According to DFT (r2SCAN), the Mn-F complex (substitutional Mn and off-center substitutional F on two Co sites) in Co (No. 225) (separated by 3.76 Å, their lattice sites by 4.30 Å, 2 host atoms adjacent to both, 4 Co around F, 108-site supercell) has a relaxation volume difference ΔΩ_rel (pair minus sum of isolated defects) of 0.1 Å³, a maximum host-atom displacement of 0.08 Å, a q_Bader(Mn) of 0.50 e, a closest Mn-Co contact of 2.52 Å, a displacement of Mn from the ideal lattice site of 0.01 Å and a q_Bader(F) of -0.75 e.

According to LDA on r2SCAN+rVV10 geometries, a freestanding Hf0.5Zr0.5O2 membrane with (011) faces and 8 cation layers, derived from the polar oIII polymorph (Pca2_1) (c-axis polarization, plane-by-plane Hf/Zr alternation, 2 extra F⁻ on the + surface and as many F in place of O on the − surface per 37 Å² cell) (remark: not checked against measurements) has an energy of the parent bulk crystal relative to the bulk monoclinic (P21/c) phase of 43.3 meV per cation.

At the DFT (r2SCAN) level, a Ga atom (with a share of the trapped electrons; neighbours O at 1.84, 1.88 and 1.89 Å; nearest metal In at 2.63 Å; 4.05 Å from the defect) at interstitial H (charge -1; as a hydroxyl; nearest metals Zn at 2.3 Å, Zn at 2.4 Å, Ga at 2.5 Å, Ga at 2.6 Å and Zn at 2.7 Å) in a-In–Ga–Zn–O with cation ratio In:Ga:Zn = 2:3:1 (remark: not checked against measurements; a learned potential made the glass; metals trap two of the electrons, and in HSE06 such forms are almost never as stable as charge +1; without the cell's charged background, about 0.2 eV higher per unit of positive charge; with the core hole its sign may differ) shows a Ga 1s binding energy shift in the initial-state approximation, relative to the Ga mean in the pristine film of 0.01 eV and an initial-state chemical shift of the Ga 1s XPS binding energy from the same atom's defect-free value of 0.51 eV.

According to r2SCAN ΔSCF on HSE06 geometries, an In atom (bonded to 5 O at 2.11 to 2.47 Å and 1 N at 2.17 Å; bonded to the added N; 0.6 Å into the amorphous Al2O3 from the interface) at an O vacancy with added N (charge +4; spin moment 1 μB; 1.5 Å into the amorphous Al2O3 from the interface) in a stack of a-Al2O3-coated a-InGaZnO4 (remark: atoms' shifts narrowly missed their lab check; one small model of the interface; the mean of any spin-split line; includes a wider rearrangement of the stack; an unsure alignment; atoms move off their sites; the band offset between the layers probably has the wrong sign) has an indium 3d binding energy minus its average over the interior of the amorphous InGaZnO4 lacking the defect of 0.78 eV.

At the DD-PBE0 on HSE06 geometries level, a pair made of a vacant nitrogen site and substitutional zirconium on the aluminum site in AlN (charge 0, spin 1, about Cs symmetry, nucleus: N with 4 Al at 1.87 to 1.91 Å, 3.56 Å from the atom with the most spin, mean of 2 alike) shows a ¹⁴N Fermi contact hyperfine constant of 8.98 MHz, a dipolar hyperfine coupling T of ¹⁴N (A∥ = A_iso + 2T) of 1.39 MHz and an atomic spin population (Voronoi partitioning) of 0.060 electrons.

At the PBEsol on HSE06 geometries level, B on C's site next to Mg on C's site in C (Fd-3m) (charge +1, spin 1, about C3v symmetry, nucleus: C with 4 C at 1.50 to 1.56 Å, 1.5 Å from the atom with the most spin, mean of 6 alike) shows an isotropic ¹³C hyperfine coupling constant of -3.99 MHz, a b(¹³C) (where A∥ = a + 2b) of 1.49 MHz and an atomic spin population (Voronoi partitioning) of 0.018 electrons.

At the r2SCAN+rVV10 level, the etch step (*Ge)2(*GeH)Ge• + CH2F2(g) → (*Ge)2(*GeH)GeF + CH2F(g) (the dangling bond taking F from CH2F2) on H/Ge(100)-(2×1) with H-Ge-Ge-H dimers (in-plane cell area of 1.28 nm²) (remark: its k-points omit Γ, so the gap may be too wide) shows a vacuum-referenced energy of the slab's lowest unoccupied state after reaction and desorption of any volatile product of -3.83 eV.

According to DFT (r2SCAN), the N_O defect near the Al2O3-on-GaN(0001) interface (1.8 Å into the amorphous Al2O3 from interface 2, the N face, (000-1), of GaN against Al2O3, at a site bonded to 3 Al, Fermi level at the VBM of GaN, against N2 molecules and O2 molecules) (remark: one site in one model; not checked against measurements) has an E^f (q = +1) of 5.36 eV and an E^f (q = 0) of 5.16 eV.

According to DFT (r2SCAN), the 17 O atoms (those within 4 Å of the defect) at an O vacancy with one H 2.3 Å away (charge -1; as H on metal; the missing O was bonded to 1 In and 2 Ga; the metals nearest to the vacant site are Ga at 1.7 Å, In at 1.7 Å, Ga at 2.2 Å, Zn at 3.2 Å and In at 3.2 Å) in a-In–Ga–Zn–O with cation ratio In:Ga:Zn = 2:1:1 (remark: not checked against measurements; a learned potential made the glass; it may ionize in a larger cell; metals trap two of the electrons, and in HSE06 such forms are almost never as stable as charge +1; without the cell's charged background, about 0.2 eV higher per unit of positive charge) has an average initial-state O 1s BE shift vs. the same atoms in the defect-free cell of -0.01 eV.

According to DFT (r2SCAN), Zn diffusion along the coincidence interface of Cu(111) with C-terminated 3C-SiC(-1-1-1) (matched at 13:9 surface cells, rotated by 13.9°, SiC strained by -1.4% and -1.4%) (remark: this method missed its lab check; an idealized interface) has a migration barrier of the Zn_Cu–V_Cu complex in the [-101] direction of 0.68 eV and a migration barrier of the Zn_Cu–V_Cu complex in the [1-21] direction of 0.68 eV.

According to r2SCAN+rVV10, C2H6 adsorbed on monolayer WS2 (freestanding) (non-dissociative adsorption, θ = 0.72 nm⁻²) has a surface deformation energy of 0.00 eV, an adsorbate contribution to the deformation energy of 0.00 eV, an interaction energy of the strained adsorbate and surface in the distortion/interaction analysis of -0.19 eV and a non-local dispersion part of the adsorption energy of -0.15 eV.

According to RPBE on r2SCAN+rVV10 geometries, one Nb atom on free-standing monolayer 1H-MoSe2 with a vacancy of one Mo and three of its Se neighbours (cut from the upper face) (remark: the same calculation in r2SCAN+rVV10 missed its lab check) has an E_bind at the most favourable binding site, free-atom reference, positive when bound of 7.65 eV, a ΔETS for atom permeation, referenced to the gas-phase atom of -7.35 eV, an energy of the most strongly bound site measured from the adatom state on the pristine sheet of -5.95 eV and a relative energy of the pass-through transition state (zero: adatom on pristine sheet) of -5.65 eV.